Simulation summary

Calculations on Ca7Ag24PdF48 (Cm) with r²SCAN yield an enthalpy of formation of -2.0 eV/atom.
Calculations on a hydrogen interstitial defect (H<sub>i</sub>) in Y<sub>2</sub>Mg<sub>7</sub> (R3m, rhombohedral) with r²SCAN yield a net cell magnetic moment change ΔM for one added H atom of 0.00 Bohr magnetons.